DFT results

Within HSE06 with spin-orbit coupling, tetragonal ordered CuIn0.5Ga0.5Te2 (I-4, tetragonal) is found to have a HSE06 linear spin-splitting constant α_CBM of 0.13 eV Å, a Rashba contribution to the spin texture at the conduction band edge (HSE06) of 0.00 %, a HSE06 single-axis weight of the spin polarisation at the bottom of the conduction band of 50 %, a HSE06 overall share of conduction-band-edge spins along a single axis of 50 %, a valley splitting Δ_v of the valence band edge at the HSE06 level of 0.000 meV and a HSE06+SOC band gap indirectness (E_dir − E_g) of 0.00 eV. BaSr2O3 (P-3m1) was studied in HSE06 with spin-orbit coupling, where its HSE06 linear spin-splitting constant α_CBM equals 0.00 eV Å, its Rashba contribution to the spin texture at the conduction band edge (HSE06) equals 0.00 %, its valley splitting Δ_v of the valence band edge at the HSE06 level equals 0.000 meV and its HSE06+SOC band gap indirectness (E_dir − E_g) equals 0.00 eV.